La₂RuAlO₆ in I4/m, (001) plane strained biaxially by +0.75% by MACE-MPA-0 (machine-learned potential) => strain energy 1.085 meV atom⁻¹, mean in-plane stress (negative in compression) 1.912 GPa
ordered MoSi₀.₅Ge₁.₅ in Pm by DFT (PBE) => mean atomic volume 15.6 Å³ per atom
Ir2AgCuAl12 in P3m1, at 10 GPa by DFT (PBEsol) => electronic DOS in a window of about ±0.4 eV centered on the Fermi energy 0.366 states/eV per atom
ordered Zr₀.₅Ti₀.₅N in P4/mmm, uniaxial [001] strain of +1.5% by DFT (PBE) => mean atomic volume 11.1 Å³ per atom
InGaSe3 in R-3 by DFT (PBE) => softest optical mode frequency at q = 0 (negative if unstable) 45.03 cm⁻¹
InAl₂GaPAs₃ in Pm, (001) plane strained biaxially by +1.5% by RPBE (remark: doubtful) => average electron effective mass 0.09 m0
LaSn2TaO6 in C2/m by DFT (PBEsol) => theoretical lowest direct band-gap energy E_dir 1.890 eV
NaCa₂V₃O₁₀ in P4/mmm, in the NaCa₂Nb₃O₁₀ lattice by DFT (PBE) => average nearest-neighbor distance ⟨dNN⟩ 2.021 Å, first-shell ⟨d⟩ at the V site 1.918 Å
InGa₂P₂Sb in P3m1 by PET-OMAD-S (machine-learned potential) => stiffness matrix element C44 26.28 GPa, isotropic Poisson ratio (VRH) 0.310, hardness (Vickers, empirical estimate) 3.984 GPa, isotropic aggregate VP 4.383 km s⁻¹, polycrystalline transverse sound velocity 2.300 km s⁻¹, Debye temperature from elastic constants 264.4 K
NbWSn₂Se₈ in P3m1, at p = 6 GPa by PBE+D3(BJ) => electronic DOS in a window of about ±0.4 eV centered on the Fermi energy 0.408 states/eV per atom
HfV₃O₈ in P2/m by DFT (PBEsol) => mean bond length between the V site and its 6 nearest neighbours 1.930 Å
CsKMgSe₂ in P4̄m2, at p = 4.5 GPa by HSE06@PBE => theoretical E_gap 2.79 eV
ZrNbNO₃ in P2₁ by DFT (PBEsol) => unit-cell parameter a 5.045 Å, b 5.097 Å, unit cell dimension c 5.276 Å, ρ_calc 6.104 g/cm3, average nearest-neighbor distance ⟨dNN⟩ 2.016 Å, lattice angle β of the conventional cell 99.19 degrees
D022 Mn₃Ga in I4/mmm, uniaxial [100] strain of +3%, laterally clamped by DFT (PBEsol) => average nearest-neighbor distance ⟨dNN⟩ 2.542 Å, shortest Mn–neighbor distance in the first coordination shell 2.537 Å, distance from manganese to the furthest atom in its first coordination sphere 2.675 Å
MnFePt₃Ni₃ in P4mm by DFT (PBEsol) => formation energy from the elements -0.16 eV atom⁻¹
Cu3Ge in P-6m2, -0.75% biaxial strain in the (0001) plane by PET-OMat-S (machine-learned potential) => strain energy 0.654 meV atom⁻¹, mean in-plane stress (negative in compression) -0.998 GPa